Computed values

DFT (PBEsol) predicts that indium diffusion in bulk face-centered cubic iridium (remark: the same calculation in r2SCAN missed its lab check) has a vacancy-mediated migration barrier of substitutional In on Ir sites, as an In–vacancy pair of 2.76 eV.